crystal & system & functional & volume per cation site (at the transition state) [Å³] & calculated band gap (at the transition state) [eV] \\
\hline
polar orthorhombic (Pca21) ZrO2 with Lu on 6.25% of the cation sites and compensating vacancies on 1.56% of the O sites & stress-free, one quasi-random Zr30Lu2O63 cell, uniform polarization reversal through the tetragonal structure & r²SCAN+rVV10 & 34.11 & 4.1 \\